DFT results

We ran RPBE on Rh (space group No. 225) (in shear on (001) along [110], other stresses relaxed) (remark: the same calculation in r2SCAN missed its lab check; in r2SCAN an instability sets in before the peak) and found that its ideal shear strength τ_max (first peak of true stress vs. strain) is 20.8 GPa. We ran DFT-PBEsol on BAs (space group No. 216) (under a constant hydrostatic tension of 2 GPa, in shear on (111) along [11-2], other stresses relaxed, stress and strain counted from the hydrostatic state) (remark: not checked against measurements; another distortion may set in much earlier) and found that its ideal shear strength τ_max (first peak of true stress vs. strain) is 18.4 GPa and its shear strain (engineering) at peak stress is 49 %. We ran DFT-PBEsol on an ordered alloy with scandium at a site fraction x = 1/4 on the gallium sublattice of GaN (space group No. 186) (wurtzite structure, neutral Ga3ScN4 cell of symmetry P3m1, Sc fills whole (0001) planes, in shear on (10-10) along [-12-10], other stresses relaxed) (remark: not checked against measurements; a metastable form, as the cell has a lower one with no load; earlier instabilities weren't tested) and found that its ideal shear strength τ_max (first peak of true stress vs. strain) is 12.8 GPa, its shear strain (engineering) at peak stress is 22.5 % and its change in ideal shear strength relative to the pure host is -33.4 %.